Simulation summary

Q: What does DFT (r2SCAN) give for a (100) slab of tetragonal PrNiRhAs2 (space group P4/nmm)?
A: The work function is 4.04 eV.

Q: What does DFT (r2SCAN) give for cubic Pd16S7 (space group I-43m)?
A: The shear modulus is 35 GPa and the Young's modulus of elasticity is 97 GPa.

Q: What does DFT (r2SCAN) give for a neutral vacancy on the Se sublattice (V_Se) in monoclinic Ba11As4Se5 (space group C2)?
A: The total magnetic moment change ΔM upon vacancy formation is 0.00 μB.

Task: estimate the DFT (r2SCAN) result for cubic Ca3Zn3Sb4 (space group I-43d).
Answer: magnetic moment 0.00 μ_B/atom

Q: What does r2SCAN+rVV10 give for cubic lanthanum aluminate?
A: The magnetic moment is 0.00 μ_B/atom.

Task: estimate the r2SCAN+rVV10 result for trigonal yttrium oxyselenide (space group P-3m1).
Answer: shear modulus 69 GPa and Young's modulus of elasticity 174 GPa

Task: estimate the RPBE result for a (001) slab of orthorhombic Ni7In2GaN2 (space group Amm2).
Answer: E_ads(O) from RPBE 0.93 eV, RPBE adsorption energy of CO -1.01 eV and relative adsorption energy E_ad(O) − E_ad(CO) at the RPBE level 1.94 eV

Task: estimate the DFT (r2SCAN) result for trigonal Hf2Zr3N4 (space group P-3m1).
Answer: magnetic moment 0.00 μ_B/atom

Q: What does DFT (r2SCAN) give for hexagonal Tc6C2N (space group P-62m)?
A: The formation enthalpy is -0.14 eV per atom.

Q: What does DFT (r2SCAN) give for rhombohedral Ho2ScOs7B2 (space group R3m) (remark: 4f levels left out)?
A: The calculated bandgap energy is 0.00 eV.

Task: estimate the DFT (r2SCAN) result for tetragonal Si5O4Se6 (space group P42/m).
Answer: crystal density 1.51 g/cm³, energy relative to competing phases 67 meV per atom and atomisation energy per atom 4.78 eV per atom

Task: estimate the DFT (r2SCAN) result for cubic LiIrAl2 (space group Fm-3m).
Answer: shear modulus 68 GPa and Young's modulus of elasticity 177 GPa

Task: estimate the DFT (r2SCAN) result for orthorhombic CsRbCuAs (space group Pmn21).
Answer: crystal density 4.10 g/cm³, energy relative to competing phases 64 meV per atom and atomisation energy per atom 2.41 eV per atom

Q: What does DFT (r2SCAN) give for orthorhombic La2Ir3Al9 (space group Cmcm)?
A: The average energy of a set of vacancies is 2.21 eV.

Task: estimate the DFT (r2SCAN) result for a neutral Al vacancy in AlP (space group P2/m) (Al-rich).
Answer: ΔE_f 2.53 eV

Task: estimate the DFT (r2SCAN) result for tetragonal V3O (space group P4/nmm).
Answer: magnetic moment 0.00 μ_B/atom

Q: What does r2SCAN+rVV10 give for a (0001) slab of trigonal Ca5SnTe6 (space group P-3m1)?
A: The γ_surf is 0.42 J/m².

Q: What does DFT (r2SCAN) give for monoclinic BiMgZnVO6 (space group P21/m)?
A: The formation enthalpy is -2.20 eV per atom.

Q: What does r2SCAN+U give for a (0001) slab of trigonal Ca2Fe10O17 (space group P321)?
A: The γ_surf is 2.25 J/m².

Task: estimate the DFT (r2SCAN) result for Sr7Ag24CuF48 (space group Cmm2) (remark: the magnetic order is undecided).
Answer: largest atom-resolved magnetic moment 0.70 μB and J_s 0.06 T

Task: estimate the DFT (r2SCAN) result for hexagonal Mn2W3N5 (space group P-6m2).
Answer: largest atom-resolved magnetic moment 3.79 μB, J_s 0.00 T, magnitude of the spin polarization at the Fermi level 0.00 % and energetic preference for ferromagnetism over the lowest-lying alternative ordering -230 meV per magnetic atom

Q: What does DFT (r2SCAN) give for triclinic MgGa3SnP5 (space group P1)?
A: The formation enthalpy is -0.46 eV per atom.

Task: estimate the DFT (PBEsol) result for tetragonal Y5Ni8Rh4 (space group I-4m2).
Answer: magnetic moment 0.00 μ_B/atom

Task: estimate the DFT (r2SCAN) result for tetragonal Ti4Al2Bi (space group P4/nmm).
Answer: average volume per atom 17.9 Å³ per atom